DFT-PBEsol gives the band of the Si-N stretch of NH bonded to Ga and Si (mixed with the skeletal bend at Si bonded to three C and N; one mode per cell) at the reacting site after the step N-H* + SiMe3(NMe2) → N-SiMe3* + HNMe2 on (10-10) face of GaN whose topmost Ga atoms each carry one NH2 and whose topmost N atoms each carry one H (1.0 nm² surface cell) (remark: not checked against measurements; another conformer than in r2SCAN+rVV10; the product may have lower forms; rough, from few k-points) an integrated IR absorption intensity per cell, summed over both in-plane polarisations of 110 km/mol.
HSE06+D3(BJ)//r2SCAN+rVV10 gives a single Al adatom on single-layer WS2 with its in-plane lattice constant expanded by 3% in both directions (remark: the same calculation in r2SCAN+rVV10 missed its lab check on metal adatoms; the program warned about an electronic state; may depend on the cell and k-mesh) an energy of adsorption from the free atom (negative for stable adsorption) of -1.637 eV.
HISS gives an N dangling bond bonded to two Si, close to the interface of Si3N4 on polar Al0.25Ga0.75N faces (a-Si3N4/Al0.25Ga0.75N(000-1) N-face, interface 2, 4.6 Å into the a-Si3N4) (remark: one site in one model; shallow levels aren't counted; the defect moves or rebonds away from this site) a most stable defect charge state with the Fermi energy at the valence-band maximum of Al0.25Ga0.75N of 1 e and a q (EF at Al0.25Ga0.75N CBM) of -1 e.
rev-vdW-DF2 gives solid C2F6Te2 (SMILES FC(F)(F)[Te][Te]C(F)(F)F) (molecular crystal, space group P21/c, 4 formula units per primitive cell) (remark: this method missed its lab check on differences between like compounds; probably too high, as the crystal has no thermal expansion or disorder) an entropy of sublimation at 298 K and 1 bar of 202 J/(mol K).